a-HfO₂ with an OH site density of 6.7 sites/nm², H2O adsorbed on a full inhibitor layer of acetic acid (bound by AcOH + OH* → C2H3O2* + H2O; 6.7 per nm²), 1.19 nm² supercell, gas pressure 10 Pa by transition-state theory on ωB97M-V//r²SCAN+rVV10 (remark: r2SCAN+rVV10 missed its lab check on layers' densities and losses; one patch of a glass that a learned potential made) → log10 of the equilibrium site occupancy (fraction of sites) by the intact molecule at 250 °C, neglecting reactions -6.6
pristine W(110), HfCl4 adsorbed on a full inhibitor layer of (tert-butyl)(dimethylamino)dimethylsilane (bound by SiMe2(tBu)(NMe2) → SiC8H20N* + ½ H2; 2.0 per nm²), less one molecule per cell,, 1.48 nm² supercell, gas pressure 10 Pa by transition-state theory on rev-vdW-DF2//r²SCAN+rVV10 (remark: not checked against measurements; with estimated vibrations) → log10 of the equilibrium site occupancy (fraction of sites) by the intact molecule at 250 °C, neglecting reactions 0.0